Q: What does HSE06 hybrid DFT give for trigonal Ge5Si7 in P3m1 (-0.5% biaxial strain parallel to (10-10))?
A: The calculated lowest direct bandgap is 0.942 eV.